pyrite-type GeN2 in Pa-3, No. 205, (001) slab, 9.4 Å thin film by HSE => calculated E_g (direct) 2.924 eV
Zn4SSe2Te in Amm2, neutral Te-on-Zn antisite (next to 2 S and 2 Se), 32-atom cell by GGA-PBEsol (remark: doubtful: the moment doesn't fit the electron count, so bands are partly filled on this k-mesh) => total spin moment per cell 0.666 μB, maximum site-projected spin moment 0.204 μB